Computed values

triclinic C9H8BrNS (P-1), at a pressure of 0.5 GPa
functional: rVV10
remark: doubtful: the cells may differ in a second way, such as a distortion that only some of them made, so their differences needn't come from the stated change
electron band mass: 1.97 m₀

monoclinic Ba2Si3O8 (dibarium trisilicate) (P2_1), under biaxial strain of -1.5% in the (001) plane
functional: HSEsol+SOC
electron band mass: 0.45 m₀